Formula	Space group	Theory	Hole effective mass (harmonic mean over directions) [m_0]
CaS2Se2Zn3	R3m	GGA-PBEsol	0.601